Crystal & Space group & Method & Result \\
\hline
Sc5SbP4 & Immm & PET-OMAD-S (machine-learned potential) & G_Hill 56.69 GPa; Young's modulus (Voigt–Reuss–Hill average) 141.5 GPa; Poisson's ratio (Voigt–Reuss–Hill average) 0.248; polycrystalline P-wave velocity 6.466 km/s; transverse acoustic velocity vT in polycrystalline form 3.744 km/s; Debye characteristic temperature from elastic data 461.1 K \\
HfScB₄ & No. 191 & PET-OMAD-S (machine-learned potential) & G_Hill 196.9 GPa; Young's modulus (Voigt–Reuss–Hill average) 444.8 GPa; C11 510.1 GPa; C12 49.26 GPa; C13 86.95 GPa; C33 349.5 GPa \\
VRh & No. 10 & PET-OMat-S (machine-learned potential) & G_Hill 90.03 GPa; Young's modulus (Voigt–Reuss–Hill average) 237.5 GPa; Poisson's ratio (Voigt–Reuss–Hill average) 0.319; polycrystalline P-wave velocity 6.023 km/s; transverse acoustic velocity vT in polycrystalline form 3.105 km/s; Debye characteristic temperature from elastic data 432.8 K \\
In₅SnBi₃Te & No. 1 & DFT (PBEsol) & G_Hill 14.66 GPa; Young's modulus (Voigt–Reuss–Hill average) 38.65 GPa; highest Γ-point phonon frequency of the simulation cell 176.3 cm⁻¹; Poisson's ratio (Voigt–Reuss–Hill average) 0.318; polycrystalline P-wave velocity 2.912 km/s; transverse acoustic velocity vT in polycrystalline form 1.504 km/s \\
Al₆GaP₄As₃ & No. 160 & SevenNet-l3i5 (machine-learned potential) & G_Hill 36.15 GPa; Young's modulus (Voigt–Reuss–Hill average) 93.57 GPa; C11 133.9 GPa; C12 53.63 GPa; C13 41.39 GPa; C33 141.2 GPa \\
In2Bi2Se5 & P-3m1 & BEEF-vdW & G_Hill 11.85 GPa; Young's modulus (Voigt–Reuss–Hill average) 29.35 GPa; C11 57.23 GPa; C12 18.63 GPa; C13 9.04 GPa; C33 16.09 GPa \\
Y3ScP4 & Pm-3m & vdW-DF3-opt1 & G_Hill 63.48 GPa; Young's modulus (Voigt–Reuss–Hill average) 155.3 GPa; formation energy referenced to the Fm3̄m phases of ScP and YP 36.77 meV atom⁻¹; Poisson's ratio (Voigt–Reuss–Hill average) 0.223; polycrystalline P-wave velocity 6.476 km/s; transverse acoustic velocity vT in polycrystalline form 3.867 km/s \\
In3PSb2 & Pmm2 & DFT (PBEsol) & G_Hill 23.18 GPa; Young's modulus (Voigt–Reuss–Hill average) 60.03 GPa; Poisson's ratio (Voigt–Reuss–Hill average) 0.295; HV (empirical estimate) 3.500 GPa; polycrystalline P-wave velocity 3.815 km/s; transverse acoustic velocity vT in polycrystalline form 2.058 km/s \\
MgZn₂Se₃ & No. 8 & PET-MAD-S 1.6 (machine-learned potential) & G_Hill 23.77 GPa; Young's modulus (Voigt–Reuss–Hill average) 62.41 GPa; highest Γ-point phonon frequency of the simulation cell 312.6 cm⁻¹; formation energy referenced to the R3m phases of MgSe and ZnSe 14.48 meV atom⁻¹; Poisson's ratio (Voigt–Reuss–Hill average) 0.313; polycrystalline P-wave velocity 4.384 km/s \\
MgAg₂GeSe₄ & No. 82 & PET-MAD-S 1.6 (machine-learned potential) & G_Hill 13.23 GPa; Young's modulus (Voigt–Reuss–Hill average) 36.30 GPa; C11 59.20 GPa; C12 43.12 GPa; C13 41.46 GPa; C33 55.32 GPa \\
La₂SSeH₂ & No. 164 & MACE-MPA-0+D3(BJ) (machine-learned potential) & G_Hill 51.98 GPa; Young's modulus (Voigt–Reuss–Hill average) 128.3 GPa; C11 158.0 GPa; C12 48.82 GPa; C13 47.79 GPa; C33 122.7 GPa \\
Ir₂PdGa₃ & No. 123 & PET-OMat-S (machine-learned potential) & G_Hill 53.58 GPa; Young's modulus (Voigt–Reuss–Hill average) 146.0 GPa; C11 289.0 GPa; C12 102.3 GPa; C13 152.3 GPa; C33 204.4 GPa \\
In2Al2NSb3 & Pmm2 & PET-OMat-S (machine-learned potential) & G_Hill 19.89 GPa; Young's modulus (Voigt–Reuss–Hill average) 52.63 GPa; Poisson's ratio (Voigt–Reuss–Hill average) 0.323; polycrystalline P-wave velocity 3.823 km/s; transverse acoustic velocity vT in polycrystalline form 1.955 km/s; Debye characteristic temperature from elastic data 218.9 K \\
Nb₆IrPt & No. 200 & PET-OMAD-S (machine-learned potential) & G_Hill 81.61 GPa; Young's modulus (Voigt–Reuss–Hill average) 215.8 GPa; highest Γ-point phonon frequency of the simulation cell 271.1 cm⁻¹; formation energy referenced to the Pm3̄n phases of Nb₃Pt and Nb₃Ir 0.706 meV atom⁻¹; Poisson's ratio (Voigt–Reuss–Hill average) 0.322; polycrystalline P-wave velocity 5.164 km/s \\
Y4AsBi2Sb & Cmmm & PET-MAD-S 1.6 (machine-learned potential) & G_Hill 35.58 GPa; Young's modulus (Voigt–Reuss–Hill average) 88.91 GPa; highest Γ-point phonon frequency of the simulation cell 176.7 cm⁻¹; formation energy referenced to the Cmmm phases of Y₄AsSb₃ and Y₄AsBi₃ 13.82 meV atom⁻¹; Poisson's ratio (Voigt–Reuss–Hill average) 0.249; polycrystalline P-wave velocity 3.937 km/s \\
Zr₄Ge₂CN & No. 164 & PET-OMat-S (machine-learned potential) & G_Hill 75.25 GPa; Young's modulus (Voigt–Reuss–Hill average) 192.6 GPa; C11 230.7 GPa; C12 102.4 GPa; C13 107.0 GPa; C33 219.4 GPa \\